Crystal; Symmetry; Method; Remark; Result
Sr3AcV2O8; C2; r2SCAN+U; -; electron effective mass 1.40 mₑ
AsCNbV; P-3m1; r2SCAN; -; "spectral width of the indefinite-permittivity range 0.00 eV; average interband ε₂ between 800 and 2500 nm 39"
PdPtB; P2/m; r2SCAN; metallic, and in good metals electrons carry most of the heat; "B/G 4.10; longitudinal wave speed cL 4.55 km/s; S-wave velocity VS 1.95 km/s; average sound speed v_avg 2.21 km/s; characteristic Debye temperature Θ 280 K; minimum lattice thermal conductivity 0.85 W/(m K)"
AgBiMo2O8; I-4; r2SCAN; -; "hole effective mass mh* in the (001) plane 8.0 mₑ; mh* (∥ c) 25 mₑ"
C20H15AuN2Sn; C2/c; HSE06; -; calculated VBM–CBM gap 4.85 eV
YCuSn2; P4/nmm; r2SCAN; metallic, and in good metals electrons carry most of the heat; "B/G 1.87; longitudinal wave speed cL 4.09 km/s; S-wave velocity VS 2.28 km/s; average sound speed v_avg 2.54 km/s; characteristic Debye temperature Θ 268 K; minimum lattice thermal conductivity 0.61 W/(m K)"
CSTi2 MAX phase; -; r2SCAN; -; "reflectance dip wavelength 440 nm; reflectance at the dip 33 %"
Cs2KScBr6; Fm-3m; r2SCAN+rVV10; -; "convex hull distance ΔE_hull 14 meV atom⁻¹; cohesive energy 3.60 eV/atom; D_calc 3.75 g cm⁻³"